We ran r2SCAN on the (31-1) Ga2Mg7Pd2 surface (#12) and found that its specific surface energy is 0.72 J/m2.
We ran r2SCAN on the (011) surface of Ca4Cu3Mn2O4S4 (Ibam) and found that its specific surface energy is 0.90 J/m2.
We ran r2SCAN on the (10-10) α-Hf surface and found that its specific surface energy is 2.07 J/m2.
When the (10-10) Al3RuSc2 surface (#194) is calculated with r2SCAN, the specific surface energy is 1.49 J/m2.
We ran PBEsol on the (219) Al2Cu3Pd4 surface (#139) and found that its specific surface energy is 1.82 J/m2.
When the (3-1-21) Ga4Ni3Pt surface (#146) (non-spin-polarized) is calculated with r2SCAN, the specific surface energy is 1.52 J/m2.
We ran r2SCAN on the (112) Cu2MoNi5 surface (#139) (non-spin-polarized) and found that its specific surface energy is 2.42 J/m2.
We ran r²SCAN+rVV10 on the (116) AgAsCu2Te4 surface (#82) and found that its specific surface energy is 0.44 J/m2.